{"compound": "In-Ga-Zn oxide (amorphous, 1:2:1 metal atomic ratio)", "system": "O atom (bonded to 2 Ga and 1 Zn; 2.83 Å from the defect) at an O vacancy with one H 3.9 Å away (charge -1; as H on metal; the missing O was bonded to 1 In and 2 Ga; the metals nearest to the vacant site are In at 1.4 Å, Ga at 1.7 Å, Zn at 2.2 Å, Ga at 2.8 Å and Zn at 3.6 Å)", "method": "LAK on r2SCAN geometries", "remark": "such values missed their lab check; a learned potential made the glass; metals trap two of the electrons, and in HSE06 such forms are almost never as stable as charge +1", "¹⁷O quadrupole coupling constant (C_Q) [MHz]": 3.80}
{"compound": "amorphous In-Ga oxide (In:Ga = 1:1)", "system": "O atom (bonded to 2 In and 1 Ga; 3.06 Å from the defect) at an O vacancy with one H 3.7 Å away (charge -1; as H on metal; the missing O was bonded to 1 In and 2 Ga; the metals nearest to the vacant site are In at 1.5 Å, In at 2.0 Å, In at 2.4 Å, In at 3.3 Å and Ga at 3.3 Å)", "method": "HSE06 on r2SCAN geometries", "remark": "such values missed their lab check; a learned potential made the glass; it may ionize in a larger cell; metals trap two of the electrons, and in HSE06 such forms are almost never as stable as charge +1", "¹⁷O quadrupole coupling constant (C_Q) [MHz]": 5.44}
{"compound": "amorphous In-Ga oxide (In:Ga = 1:5)", "system": "O atom (bonded to 3 Ga; 3.76 Å from the defect) at interstitial H (charge +1; as a hydroxyl; nearest metals Ga at 2.5 Å, In at 2.6 Å, Ga at 2.6 Å, In at 2.6 Å and Ga at 2.7 Å)", "method": "LAK on r2SCAN geometries", "remark": "such values missed their lab check; a learned potential made the glass", "¹⁷O quadrupole coupling constant (C_Q) [MHz]": 6.33}
{"compound": "amorphous Ga-Zn-O with Ga:Zn = 1:2", "system": "O atom (bonded to 1 Ga and 3 Zn; 2.93 Å from the defect) at an O vacancy holding one H (charge +1; as H on metal; the missing O was bonded to 1 Ga and 3 Zn; nearest metals Zn at 1.8 Å, Zn at 1.9 Å, Zn at 2.8 Å, Ga at 3.0 Å and Zn at 3.2 Å)", "method": "HSE06 on r2SCAN geometries", "remark": "such values missed their lab check; a learned potential made the glass; includes a lasting rearrangement of the glass", "¹⁷O quadrupole coupling constant (C_Q) [MHz]": 4.64}
{"compound": "amorphous In-Zn-O with In:Zn = 1:2", "system": "O atom (bonded to 4 Zn; 3.22 Å from the defect) at an O vacancy (charge +2; the missing O was bonded to 1 In and 3 Zn; nearest metals Zn at 2.5 Å, In at 2.8 Å, Zn at 2.9 Å, Zn at 3.0 Å and Zn at 3.1 Å)", "method": "LAK on r2SCAN geometries", "remark": "such values missed their lab check; a learned potential made the glass", "¹⁷O quadrupole coupling constant (C_Q) [MHz]": 1.82}
{"compound": "amorphous Ga-Zn-O with Ga:Zn = 5:1", "system": "O atom (of a hydroxyl; neighbours Ga at 1.87 Å (which has 4 O), Ga at 1.91 Å (4 O); H at 0.988 Å; 0.99 Å from the defect) at two interstitial H from a split H2 (charge 0; as one H on metal and a hydroxyl; the metals nearest to either H are Ga at 1.6 Å, Ga at 2.4 Å, Ga at 2.5 Å, Zn at 2.8 Å and Ga at 3.0 Å)", "method": "LAK on r2SCAN geometries", "remark": "such values missed their lab check; a learned potential made the glass", "¹⁷O quadrupole coupling constant (C_Q) [MHz]": 7.28, "η (EFG)": 0.54}
{"compound": "amorphous In-Ga-Zn oxide (In:Ga:Zn = 2:3:1)", "system": "O atom (bonded to 1 In and 2 Ga; 2.85 Å from the defect) at an O vacancy with one H 2.5 Å away (charge -1; as H on metal; the missing O was bonded to 2 Ga and 1 Zn; the metals nearest to the vacant site are Ga at 1.4 Å, Zn at 1.6 Å, Ga at 2.9 Å, Ga at 3.4 Å and Zn at 3.4 Å)", "method": "LAK on r2SCAN geometries", "remark": "such values missed their lab check; a learned potential made the glass; metals trap two of the electrons, and in HSE06 such forms are almost never as stable as charge +1", "¹⁷O quadrupole coupling constant (C_Q) [MHz]": 3.55}
{"compound": "In-Ga-Zn oxide (amorphous, 2:1:2 metal atomic ratio)", "system": "O atom (bonded to 3 In and 1 Zn; 2.74 Å from the defect) at an O vacancy (charge +2; the missing O was bonded to 1 In and 3 Zn; nearest metals Zn at 1.9 Å, Zn at 2.4 Å, Zn at 2.4 Å, In at 2.6 Å and Zn at 3.1 Å)", "method": "r2SCAN", "remark": "such values missed their lab check; a learned potential made the glass", "¹⁷O quadrupole coupling constant (C_Q) [MHz]": -2.68, "η (EFG)": 0.24}